Computed values

trigonal Sn2LaGe2 (P-3m1), in the LaGa2Ge2 lattice by PBEsol → N(E) within ~0.2 eV of E_F 0.576 states/eV per atom, directionally averaged bare plasma frequency 5.361 eV, in-plane Drude plasma frequency 5.179 eV, intraband plasma energy for polarisation parallel to the c axis 5.708 eV, bulk resistivity × MFP, directional mean 12.48 10⁻¹⁶ Ω m², (ρλ)_ab 13.09 10⁻¹⁶ Ω m²
BaSrAg2S2Se (Cm) by r2SCAN → lowest zone-center optical phonon frequency (negative if imaginary) 55.78 cm-1, ε_∞ (isotropic average) 6.108, zero-frequency electronic refractive index (directional average) 2.471
hexagonal Ag3Mg2Ba (P6/mmm) by r2SCAN+SOC → N(E) within ~0.4 eV of E_F 0.474 states/eV per atom
rhombohedral BiNa2CsF6 (R3) by HISS+SOC → effective mass of electrons 1.54 mₑ
La2Tl2SSe3 (P3m1) by ωB97X → computed band gap 6.34 eV
rhombohedral ScNa2CsCl6 (R3) by HSE06 → computed lowest direct bandgap 5.763 eV
rhombohedral AlGa2In2N5 (R3m) by PET-OMat-S (machine-learned potential) → elastic stiffness constant C44 69.10 GPa, Poisson's ratio (Hill) 0.266, H_V (empirical estimate) 12.19 GPa, polycrystalline longitudinal sound velocity 6.573 km/s, S-wave velocity of the polycrystalline material 3.713 km/s, elastic Debye temperature θ_D 520.1 K
tetragonal Sn5S2Se3 (I4/mmm) by PET-MAD-S 1.6 (machine-learned potential) (remark: without LO-TO splitting) → maximum zone-center phonon frequency (no LO-TO splitting) 184 cm-1